[DFT (r2SCAN)] BaCu6Ge2S8 (space group Pbcm): nearest neighbours (Ge–S) = 2.21 Å, nearest neighbours (Cu–S) = 2.27 Å, nearest neighbours (Ba–S) = 3.05 Å